Calculated properties

formula & case & functional & remark & result \\
\hline
wet-etch step in which aqueous F⁻ breaks the Si-Cl bond of Si(SiH$_{3}$)$_{3}$-Cl (a model cluster for silicon previously etched with a halogen) & 2 further explicit waters, etchant at 1 mol/L, associative path & ωB97M-V/C-PCM//B3LYP-D4 & this method missed its lab check; the change with temperature is unreliable; rough, as its top isn't a saddle & decadic logarithm of the Eyring–Polanyi rate per bond in s⁻¹ at 80 °C with etchant at 1 mol dm⁻³ 7.3 \\
aqueous cleavage of the Al-N bond of [Al(OH)3-NH2]⁻ (a cluster model of AlN in an alkali) by H2O2 (keeping its O-O bond) & 3 further explicit waters, etchant at 1 mol/L, a path on which the metal first binds the new group & LC-ωPBE-D3(BJ)/SMD//B3LYP-D4 & this method missed its lab check; the change with temperature is unreliable; the metal has fewer neighbors than in many solids, so may react far more easily than its film; the metal may hold too few waters; ωB97M-V's barriers on metals are below measured ones & decadic logarithm of the Eyring–Polanyi rate per bond in s⁻¹ at 80 °C with etchant at 1 mol dm⁻³ 6.6 \\
the aqueous cleavage of the Si-Si bond of Si(GeH3)(SiH3)(OH)-SiH3 (a cluster model of SiGe) by water & 3 further explicit waters, in pure water, direct path with no adduct & ωB97M-V/C-PCM//B3LYP-D4 & this method missed its lab check; the change with temperature is unreliable & base-10 logarithm of the per-bond Eyring rate (s⁻¹) in neat water at 80 °C -6.4; base-10 logarithm of the per-bond Eyring rate (s⁻¹) in neat water at 160 °C -4.4 \\
H$_{2}$SO$_{4}$-facilitated splitting of the Si–N linkage of SiF$_{3}$-N(SiH$_{3}$)$_{2}$ (a molecular model of silicon nitride) by water in aqueous media & 3 further explicit waters, etchant at 1 mol/L, its parts already together, associative path & LC-ωPBE-D3(BJ)/SMD//B3LYP-D4 & this method missed its lab check; the change with temperature is unreliable; ωB97M-V's Si-N barriers are far below those from measured etch rates & log10 of the reaction rate per bond in 1/s from the Eyring equation at 80 °C with the preassociated etchant complex at 1 M 4.6; log10 of the reaction rate per bond in 1/s from the Eyring equation at 160 °C with the preassociated etchant complex at 1 M 4.3 \\
aqueous cleavage of the Si-Si bond of SiF-Si under the dimer of a nine-atom cage cut from Si(100) and capped with H (a cluster model of silicon) by water & 3 further explicit waters, in pure water, direct path with no adduct & ωB97M-V/C-PCM//B3LYP-D4 & this method missed its lab check; the change with temperature is unreliable; a structure keeps a stray imaginary mode; the vibrations don't confirm a saddle; a lower path may exist & base-10 logarithm of the per-bond Eyring rate (s⁻¹) in neat water at 80 °C -4.8; base-10 logarithm of the per-bond Eyring rate (s⁻¹) in neat water at 160 °C -3.1 \\
reaction of H$_{2}$O$_{2}$ with Ge(OGeH$_{3}$)(OH)$_{2}$–OGeH$_{3}$ (model compound for GeO$_{2}$) in water that cleaves the Ge–O linkage but not the reagent's O–O bond & 3 further explicit waters, etchant at 1 mol/L, associative path & LC-ωPBE-D3(BJ)/SMD//B3LYP-D4 & this method missed its lab check; the change with temperature is unreliable; a lower path may exist & decadic logarithm of the Eyring–Polanyi rate per bond in s⁻¹ at 80 °C with etchant at 1 mol dm⁻³ -0.7 \\
NH$_{3}$-assisted hydrolysis of the Sn–O bond in the SnO$_{2}$ cluster model Sn(OH)$_{3}$-OSn(OH)$_{3}$ in aqueous solution & 3 further explicit waters, etchant at 1 mol/L, hydrolysis & LC-ωPBE-D3(BJ)/SMD//B3LYP-D4 & this method missed its lab check; the change with temperature is unreliable; the metal has fewer neighbors than in many solids, so may react far more easily than its film; the metal may hold too few waters; ωB97M-V's barriers on metals are below measured ones; forms with a further bridge, which can be much lower, were left out & decadic logarithm of the Eyring–Polanyi rate per bond in s⁻¹ at 80 °C with etchant at 1 mol dm⁻³ 6.7 \\
breaking of the Ge-Si bond in a cluster model of SiGe, GeH$_{2}$(OH)-SiH$_{3}$, on reaction with OH⁻ in the aqueous phase & 3 further explicit waters, etchant at 1 mol/L, associative path & LC-ωPBE-D3(BJ)/SMD//B3LYP-D4 & this method missed its lab check; the change with temperature is unreliable; ωB97M-V's barriers for Ge and SiGe are far above those from measured etch rates & decadic logarithm of the Eyring–Polanyi rate per bond in s⁻¹ at 80 °C with etchant at 1 mol dm⁻³ -4.0 \\